Calculations on the reaction Zr(C2H5)2* + F* + Zn(C2H5)2(g) → Zr(C2H5)3* + ZnF(C2H5)(g) at a top Zr atom (originally bonded to 6 F; already out on the surface, 6.4 Å from its lattice site) on F-covered monoclinic ZrO2(-111), 18.0 F atoms/nm² (rebuilt surface, 1.33 nm² simulation cell) with HSE06-D3(BJ)//r2SCAN+rVV10 (remark: not checked against measurements; the last uptake includes an O atom's return to its site; the surface has many rebuilt forms, and lower ones may exist; the surface is metastable, as it has a lower form) yield a reaction energy for uptake of the ligand of 1.17 eV.
Calculations on the reaction Zr* + en(g) → Zr(en)* (en = ethylenediamine) at a top Zr atom (originally bonded to 6 F) on beta-ZrF4 (100) (1.54 nm² supercell) with rev-vdW-DF2//r2SCAN+rVV10 (remark: not checked against measurements) yield a reaction energy for uptake of the ligand of -2.45 eV.